Calculated properties

r²SCAN gives the (100) face of Mn<sub>3</sub>CoB<sub>4</sub> in Pm, monoclinic (outermost layer half a layer of MnB, subsurface MnB and MnB and, on the other side, outermost layer half a layer of MnB, subsurface CoB) an averaged surface energy E<sub>surf</sub> of 2.79 J/m² and a half the trace of the mean surface stress tensor (tensile positive) of 1.4 N/m.
r²SCAN gives the (001) face of Sc<sub>2</sub>Mg<sub>2</sub>PtAuZn<sub>2</sub> in P-4m2, tetragonal (outermost layer AuZn, subsurface ScMg and, on the other side, outermost layer ScMg, subsurface PtZn) an averaged surface energy E<sub>surf</sub> of 1.40 J/m² and a half the trace of the mean surface stress tensor (tensile positive) of 1.5 N/m.
r²SCAN predicts that the (10-10) face of V<sub>6</sub>Ga<sub>5</sub> in P6<sub>3</sub>/mmc, hexagonal (outermost layer 2 Ga, subsurface 2 V and, on the other side, outermost layer V, subsurface Ga) has an averaged surface energy E<sub>surf</sub> of 2.08 J/m² and a half the trace of the mean surface stress tensor (tensile positive) of 0.7 N/m.
r²SCAN predicts that the (001) face of TaW in Cmmm, orthorhombic (outermost layer W, subsurface Ta and, on the other side, outermost layer Ta, subsurface W) has an averaged surface energy E<sub>surf</sub> of 3.10 J/m² and a half the trace of the mean surface stress tensor (tensile positive) of 4.6 N/m.
r²SCAN predicts that the (101) face of CaYPt<sub>4</sub>Si<sub>4</sub> in P4mm, tetragonal (outermost layer PtSi, subsurface PtSi and PtSi and, on the other side, outermost layer CaY, subsurface PtSi) has an averaged surface energy E<sub>surf</sub> of 1.37 J/m² and a half the trace of the mean surface stress tensor (tensile positive) of 1.3 N/m.
r²SCAN gives the (110) face of Nb<sub>4</sub>N<sub>5</sub> in I4/m, tetragonal (outermost layer N, subsurface Nb and, on the other side, outermost layer NbN, subsurface NbN) an averaged surface energy E<sub>surf</sub> of 2.11 J/m² and a half the trace of the mean surface stress tensor (tensile positive) of 2.2 N/m.
r²SCAN gives the (01-12) surface of Cu3MgFe2O8 in R-3m (ending in half a plane of Fe over CuMgO4 and, on the other side, ending in half a plane of Fe over Cu2O4) an averaged surface energy E<sub>surf</sub> of 1.26 J/m² and a half the trace of the mean surface stress tensor (tensile positive) of 2.7 N/m.
r²SCAN gives the (11-26) face of WO<sub>3</sub> in R-3c, rhombohedral (outermost layer half a layer of O, subsurface half a layer of W, half a layer of O and O) an averaged surface energy E<sub>surf</sub> of 0.39 J/m² and a half the trace of the mean surface stress tensor (tensile positive) of -0.4 N/m.